common salt (Fm-3m), in tension along [110], other stresses relaxed by r2SCAN meta-GGA (remark: past the first instability in r2SCAN) → bond distance r_Na–Cl (bond with the largest elongation, ε_tensile = 22.5%) 3.078 Å, bond distance r_Na–Cl (bond with the largest elongation, ε_tensile = 25%) 3.117 Å, bond distance r_Na–Cl (bond with the largest elongation, ε_tensile = 25.6%) 3.128 Å, bond distance r_Na–Cl (bond with the largest elongation, ε_tensile = 26.2%) 3.138 Å, bond distance r_Na–Cl (bond with the largest elongation, ε_tensile = 27.5%) 3.159 Å, bond distance r_Na–Cl (bond with the largest elongation, ε_tensile = 28.1%) 3.169 Å